Calculated properties

Q: What does r2SCAN give for the CsCl-type NiAl(110) / about 10 Å of melt-quenched Ti2ON / CsCl-type NiAl(110) junction (3 small samples averaged, order bottom to top, close-packed directions aligned) (remark: this method missed its lab check; a learned potential made the glass)?
A: The rigid work of separation at the weakest rigid cut is 2.85 J m-2 and the relaxed separation work at the cut weakest under rigid separation is 2.11 J m-2.

Q: What does r2SCAN give for an O atom (bonded to 3 In and 1 Zn; 3.67 Å from the defect) at an O vacancy holding one H (charge -1; as H on metal; the missing O was bonded to 1 In and 2 Ga; nearest metals Zn at 1.7 Å, In at 1.8 Å, In at 2.3 Å, In at 2.4 Å and Ga at 3.5 Å) in In-Ga-Zn oxide (amorphous, 4:1:1 metal atomic ratio) (remark: not checked against measurements; a learned potential made the glass; metals trap two of the electrons, and in HSE06 such forms are almost never as stable as charge +1; without the cell's charged background, about 0.2 eV higher per unit of positive charge; with the core hole its sign may differ)?
A: The initial-state O 1s core-level binding energy shift relative to the O average in the defect-free film is 0.53 eV and the initial-state O 1s core-level shift (CLS) from the same atom's binding energy in the pristine structure is -0.14 eV.

Task: estimate the r2SCAN result for an SnS-type monolayer of GeSe (at +2% biaxial strain, uniform polarization reversal at fixed lattice) (remark: not checked against measurements).
Answer: energy barrier for polarization reversal 544.08 meV per 4-atom cell

Q: What does r2SCAN give for an O atom (bonded to 1 In and 2 Ga; 3.50 Å from the defect) at interstitial H (charge +1; as a hydroxyl; nearest metals Ga at 2.4 Å, Zn at 2.6 Å, Ga at 2.6 Å, Ga at 3.1 Å and Zn at 3.1 Å) in amorphous InGaZnO4 (remark: not checked against measurements; a learned potential made the glass; without the cell's charged background, about 0.2 eV higher per unit of positive charge; with the core hole its sign may differ)?
A: The initial-state O 1s core-level binding energy shift relative to the O average in the defect-free film is 0.32 eV and the initial-state O 1s core-level shift (CLS) from the same atom's binding energy in the pristine structure is 0.26 eV.

Q: What does r2SCAN+rVV10 give for tetragonal (P42/nmc) Hf0.5Zr0.5O2 with Y on 3.12% of the cation sites, Ga on 3.12% of the cation sites and compensating vacancies on 1.56% of the O sites (stress-free, one quasi-random Hf15Zr15YGaO63 cell)?
A: The mean atomic charge of Y from Bader analysis is 2.26 e, the mean atomic charge of Hf from Bader analysis is 2.73 e, the mean atomic charge of Zr from Bader analysis is 2.69 e, the mean atomic charge of Ga from Bader analysis is 2.00 e and the mean atomic charge of O from Bader analysis is -1.36 e.

Q: What does r2SCAN+rVV10 give for the band of the antisymmetric Si-H stretch of SiH2 bonded to C and Si (one mode per cell) at the reacting site before the step SiH2CH3* → SiH* + CH4(g) (at two bonded surface atoms (Si-SiH2CH3 and Si-H)) on Si(110) slab with H atoms on the remaining surface sites (in-plane cell area of 1.3 nm²)?
A: The harmonic vibrational frequency is 2207 cm-1, the Morse-estimated fundamental ν01 is 2130 cm-1 and the harmonic freq. (deuterated, H → D) is 1594 cm-1.

Task: estimate the r2SCAN result for HfO2 in the tetragonal P42/nmc structure with Pb replacing 6.25% of the cations, charge-balanced by vacancies on 3.12% of the O sites (zero pressure, one Hf30Pb2O62 SQS) (remark: the same calculation in r2SCAN+rVV10 missed its lab check; the tetragonal cell is distorted, and is tetragonal only on average).
Answer: E − E_Pca2_1 19.8 meV per formula unit

Q: What does RPBE + a Boltzmann size-effect model give for gamma-AlTi (P4/mmm) (grain-boundary-free, perfectly rough surfaces (p = 0), orientationally averaged) (remark: not checked against measurements; its bulk resistivity comes from a calculation that missed its lab check)?
A: The square-wire resistivity at 295 K and 5 nm linewidth is 39.6 μΩ·cm, the square-wire resistivity at 295 K and 10 nm linewidth is 29.8 μΩ·cm, the square-wire resistivity at 295 K and 20 nm linewidth is 24.9 μΩ·cm and the square-wire resistivity at 295 K and 50 nm linewidth is 22.1 μΩ·cm.